First-principles data

r²SCAN+rVV10 on rev-vdW-DF2 geometries gives an ordered monolayer of the thiol C7H8S (R-SH → RS* + H*, R = benzyl, H* on a surface anion) on bare monoclinic WO3(001) (3.69 molecules per nm², 2 per cell) (remark: this kind of calculation missed its lab check; such changes were mostly too negative; protons moved, so the layer isn't quite the equation's product) a ΔΦ (vacuum level shift, no band bending) of -2.03 eV.
rev-vdW-DF2 gives an ordered monolayer of the alcohol C12H26O (R-OH → RO* + H*, R = dodecyl, H* on a surface anion) on pristine (110) surface of rutile TiO₂ (1-molecule cell, 2.61 molecules/nm²) (remark: not checked against measurements; sensitive to the slab's thickness) an energy change per molecule on reaction of the gas with the uncoated surface (negative if energy is released) of -2.02 eV and a grafting energy per unit area from the vapour onto the ungrafted surface (negative = favourable) of -5.3 eV/nm².
optB88-vdW//rev-vdW-DF2 gives the reaction SiH₃N(CH₃)₂* → SiH₂N(CH₃)₂* + H* on Ni/Si-terminated NiSi(111) with 1.9 dmap (1-dimethylamino-2-propoxide) per nm² preadsorbed (1.54 nm² cell, dmap: 1-dimethylamino-2-propoxide) (remark: the same calculation in rev-vdW-DF2 missed its lab check on clean surfaces' barriers; the layer has a lower arrangement that the search missed; any barrier to entering the layer is left out) a transition-state energy referenced to the vapor-phase reactant of -0.90 eV.
DD-PBE0 on HSE06 geometries predicts that Ga on Hf's site next to N on O's site in HfZrO4 (space group Pc) (polar orthorhombic phase, Hf and Zr in alternate (001) planes, charge +1, spin 1/2, on the O site with 2 Hf and 1 Zr at a mean 2.11 Å, about C1 symmetry, nucleus: O with 2 Zr at 2.03 to 2.16 Å and 1 Hf at 2.10 Å, 2.61 Å from the atom with the most spin) has a ¹⁷O A_iso of -8.89 MHz, an axial component of the ¹⁷O hyperfine tensor, (A∥ − A_iso)/2 of -5.32 MHz, a ¹⁷O quadrupolar coupling constant C_Q of 1.68 MHz and a spin density integrated over the atom's Voronoi cell of 0.031 electrons.